Simulation summary

- Ba1 Eu2 Ni1 O5 (space group Immm, #71), (100)-oriented surface, 5.7 Å thick film: DFT-r2SCAN computed bandgap energy 0.00 eV
- Y2Cu2Ga (space group C2/m), neutral Ga-on-Y antisite, 35-atom cell, from the pure elements: PET-OMat-S (machine-learned potential) energy of formation 0.72 eV
- At1 Bi1 (space group C2/m, #12), As replacing Bi (As_Bi) (3-fold site), site fraction 1/12: r2SCAN+D3(BJ) ΔE_sub 0.13 eV
- Cu1 Eu1 Sb1 (space group P6_3/mmc, #194), Pb replacing Sb (Pb_Sb), site fraction 1/8: DFT-PBEsol unit-cell edge length a 4.451 Å, c 8.149 Å, average of the 3 shortest interatomic distances from the doping site 2.600 Å, change in cell volume per atom 0.428 %
- Ta4CN (space group C2/m), neutral N-on-C antisite, 36-atom cell: DFT-PBEsol electronic DOS in a window of about ±0.4 eV centered on the Fermi energy 0.376 states/eV per atom
- FeGa3 (space group P42/mnm), Re substituting for Ga (3-fold site), 1 in 24: DFT-PBEsol ΔE_sub 2.79 eV
- C4 N1 Nb5 (space group R-3m, #166), S replacing N (S_N), site fraction 1/4: DFT-PBEsol electronic DOS in a window of about ±0.4 eV centered on the Fermi energy 0.371 states/eV per atom
- C4 Hg1 N4 S4 Zn1 (space group P1, #1), P replacing S (P_S), site fraction 1/8: DFT-r2SCAN ΔE_sub 1.48 eV
- Ir2 Nb1 Ru1 (space group P4/mmm, #123), neutral Ir vacancy defect (Vac_Ir), pure-element reservoirs, 32-atom supercell: PET-OMat-S (machine-learned potential) energy of formation 3.12 eV
- Al1 As1 Ga1 N1 (space group P222_1, #17), (110)-oriented surface, 10.7 Å thick film: TM electron affinity (EA) 4.68 eV
- Cu1 La3 S7 Si1 (space group P6_3, #173), Ga replacing Si (Ga_Si), site fraction 1/4: DFT-HSE06 ΔE_sub 1.68 eV
- Al1 Au1 S2 (space group P4_2/m, #84), (101)-oriented surface, 16.7 Å thick film: WC ionization potential 6.04 eV
- CoNiMn2 (space group P4/mmm): BLYP (remark: doubtful: it includes the strain energy of another functional's geometry) enthalpy of mixing ΔH_mix from the Pm-3m end members NiMn and CoMn -1.491 meV/atom
- As2 Cd1 Ge2 P2 Zn1 (space group C2, #5): DFT-PBEsol cell volume per atom 22.3 Å3/atom
- NbPd2, (110) film, about 9 Å thick: DFT-HSE06 electron work function 4.73 eV
- NaLaNiWO6 (space group P21/m), neutral O vacancy (site 4 of 4), 40-atom cell: DFT-HSE06 (remark: doubtful) computed largest energy gap near the Fermi level 0.817 eV
- Mg2GeSiN4 (space group Pmn21): DFT-r2SCAN formation energy -1.00 eV atom⁻¹
- Ti5Ga2Sn (space group Fmmm), In substituting for Sn, 1 in 4: OFR2 electronic DOS in a window of about ±0.4 eV centered on the Fermi energy 1.242 states/eV per atom
- Sn1 Y2 Zn1 (space group P2_1/m, #11): r2SCAN+rVV10 cell volume per atom 25.5 Å3/atom
- YSc4AlN6 (space group C2/m), (100) surface, 9.5 Å film: DFT-r2SCAN ionization potential 3.30 eV
- Mo1 Ni6 Pt1 (space group Fmmm, #69): HISS electronic DOS in a window of about ±0.4 eV centered on the Fermi energy 0.518 states/eV per atom
- O5 Sr3 Ti1 (space group I4/mcm, #140), Na replacing Sr (Na_Sr) (10-fold site), site fraction 1/12: DD-r2SCANH computed largest energy gap near the Fermi level 4.728 eV, computed energy of the lowest unoccupied state relative to the highest occupied state 0.000 eV, M_tot per cell 1 μB, largest single-site spin moment (m_max) 0.243 μB
- H6 Li1 Rb2 Rh1 (space group P-3m1, #164): DFT-HSE06 formation energy -0.48 eV atom⁻¹
- Nb1 Ni1 P2 (space group P6_3/mmc, #194), Ta replacing Nb (Ta_Nb), site fraction 1/8: DFT (LDA) ΔE_sub 0.19 eV
- YSc5Rh3Pd3 (space group Imm2): DFT-PBEsol compression modulus 131 GPa
- Mn4Ir3PtSn4 (space group P-43m): TM (remark: not the ground state) magnetization M 1.19 μ_B/atom
- As1 Ca1 Cd1 N1 Zn1 (space group P2_1/m, #11): DFT-r2SCAN unit-cell edge length a 6.626 Å, unit-cell edge length b 3.813 Å, lattice angle β of the conventional cell 105.6 deg, average nearest-neighbor distance around Ca (CN = 2) 2.428 Å, average nearest-neighbor distance around Cd (CN = 2) 2.421 Å
- In2 Pt1 Sc1 (space group I4/mmm, #139), (100)-oriented surface, 4.5 Å thick film: DFT-HSE06 electron work function 3.94 eV
- La2PdSn4 (space group Pm): DFT-r2SCAN cell volume per atom 27.4 Å3/atom
- Ag1 Ba1 Ga1 Ge2 (space group I-4m2, #119): PET-MAD-S 1.6 (machine-learned potential) elastic stiffness constant C44 33.88 GPa, Poisson's ratio (Hill) 0.300, longitudinal wave velocity of the polycrystalline aggregate 3.643 km s⁻¹, transverse elastic wave velocity in the polycrystal 1.947 km s⁻¹, Debye temperature from elastic wave velocities 228.4 K
- Au4 Mg2 Pd1 Zn1 (space group P4/mmm, #123), Hg replacing Au (Hg_Au), site fraction 1/16: DFT-r2SCAN ΔE_sub 0.57 eV
- Ca1 F4 Mg1 (space group C2/c, #15), (010)-oriented surface, 10.8 Å thick film: DFT (LDA) (remark: doubtful: it includes the strain energy of another functional's geometry) surface energy 0.82 J m⁻²